First-principles data

[r²SCAN+rVV10] CuHfSnS3 [Pmma], 119Sn Mössbauer spectrum: Sn Mössbauer isomer shift with respect to CaSnO3 or SnO2 = 3.41 mm/s, quadrupole splitting (QS) at the Sn site = 2.24 mm/s, EFG Vzz (Sn) = -27.0 ×10²¹ V/m², quadrupole asymmetry parameter for tin = 0.14
[r2SCAN] SnCoY [#62], 119Sn Mössbauer spectrum: Sn Mössbauer isomer shift with respect to CaSnO3 or SnO2 = 1.62 mm/s, quadrupole splitting (QS) at the Sn site = -0.44 mm/s, EFG Vzz (Sn) = 4.89 ×10²¹ V/m², quadrupole asymmetry parameter for tin = 0.78
[r2SCAN] SnPd2Ba2 [#43], 119Sn Mössbauer spectrum: Sn Mössbauer isomer shift with respect to CaSnO3 or SnO2 = 1.71 mm/s, quadrupole splitting (QS) at the Sn site = 0.45 mm/s, EFG Vzz (Sn) = -5.39 ×10²¹ V/m², quadrupole asymmetry parameter for tin = 0.23
[r2SCAN] Sn2Cu4Ca [#140], 119Sn Mössbauer spectrum: Sn Mössbauer isomer shift with respect to CaSnO3 or SnO2 = 1.57 mm/s, quadrupole splitting (QS) at the Sn site = 0.73 mm/s, EFG Vzz (Sn) = -8.44 ×10²¹ V/m², quadrupole asymmetry parameter for tin = 0.56
[r2SCAN] Sn2ZnNi8 [#71], 119Sn Mössbauer spectrum: Sn Mössbauer isomer shift with respect to CaSnO3 or SnO2 = 1.52 mm/s, quadrupole splitting (QS) at the Sn site = 0.88 mm/s, EFG Vzz (Sn) = -10.6 ×10²¹ V/m², quadrupole asymmetry parameter for tin = 0.01
[r2SCAN] SnInLa6 [#123], 119Sn Mössbauer spectrum: Sn Mössbauer isomer shift with respect to CaSnO3 or SnO2 = 1.78 mm/s, quadrupole splitting (QS) at the Sn site = -0.02 mm/s, EFG Vzz (Sn) = 0.21 ×10²¹ V/m², quadrupole asymmetry parameter for tin = 0.00
[r2SCAN] SnIrHf6 [#148], 119Sn Mössbauer spectrum: Sn Mössbauer isomer shift with respect to CaSnO3 or SnO2 = 1.47 mm/s, quadrupole splitting (QS) at the Sn site = 0.15 mm/s, EFG Vzz (Sn) = -1.86 ×10²¹ V/m², quadrupole asymmetry parameter for tin = 0.00
[r2SCAN] SnCo4Sc5 [#123], 119Sn Mössbauer spectrum: Sn Mössbauer isomer shift with respect to CaSnO3 or SnO2 = 1.88 mm/s, quadrupole splitting (QS) at the Sn site = 0.96 mm/s, EFG Vzz (Sn) = -11.6 ×10²¹ V/m², quadrupole asymmetry parameter for tin = 0.00